| compound | system | functional | remark | result |
|---|---|---|---|---|
| amorphous HfO2 with 6.7×10¹⁴ OH/cm² | reaction [C6H6N]* + HfCpCl3 → Cl* + [C6H6N]Hf(C5H5)Cl2 (HfCpCl3 = trichloro(cyclopentadienyl)hafnium) at a full inhibitor layer of aniline (bound by aniline + OH* → C6H6N* + H2O; 4.2 per nm²), 1.19 nm² supercell, gas pressure 10 Pa | transition-state theory on HSE06-D3(BJ)//r²SCAN+rVV10 | not checked against measurements; one patch of a glass that a learned potential made; with estimated vibrations | Arrhenius activation energy referenced to the adsorbed state at 250 °C 1.40 eV; log10 of the first-order rate constant for reaction of the adsorbed species, in s⁻¹, at 250 °C -2.3; log kb (base 10, backward reaction, s⁻¹) at 250 °C -2.4; Arrhenius activation energy for desorption of the gaseous product at 250 °C 0.91 eV; log10 of the desorption rate constant of the gaseous product in s⁻¹ at 250 °C 11.3; log10 of the reaction probability at 250 °C -14.3 |
| TiN (100), bare | reaction C2H5* + H2 → C2H6 + H* at a full inhibitor layer of iodoethane (bound by EtI → C2H5* + I*; 1.7 per nm²), 1.78 nm² supercell, gas pressure 10 Pa | transition-state theory on optB88-vdW//r²SCAN+rVV10 | r2SCAN+rVV10 missed its lab check on layers' densities and losses | Arrhenius activation energy referenced to the adsorbed state at 250 °C 0.69 eV; log10 of the first-order rate constant for reaction of the adsorbed species, in s⁻¹, at 250 °C 5.3; log kb (base 10, backward reaction, s⁻¹) at 250 °C 3.1; Arrhenius activation energy for desorption of the gaseous product at 250 °C 0.46 eV; log10 of the desorption rate constant of the gaseous product in s⁻¹ at 250 °C 11.0; log10 of the reaction probability at 250 °C -8.2 |
| methylated a-SiO2 (SiOCH model) with 2.8 Si-CH3 and 1.4 OH per nm² | reaction O-H* + Cu(hfac)2 → O-Cu(hfac)* + Hhfac (Cu(hfac)2 = bis(hexafluoroacetylacetonato)copper), 2.90 nm² supercell, gas pressure 10 Pa | transition-state theory on ωB97M-V//r²SCAN+rVV10 | r2SCAN+rVV10 missed its lab check on sticking probabilities; one patch of a glass that a learned potential made; the slab may have a lower form | Arrhenius activation energy referenced to the adsorbed state at 250 °C 1.27 eV; log10 of the first-order rate constant for reaction of the adsorbed species, in s⁻¹, at 250 °C 0.4; log10 of the reaction probability at 250 °C -6.6 |